At the PBE0-D3(BJ) level, gaseous Pb(NEt2)4 shows a Pb-L bond length (L bound through N) of 2.153 Å, a q(Pb) of the central atom, IAO of 1.21 e and a q$_{Bader}$(Pb), central atom of 1.68 e.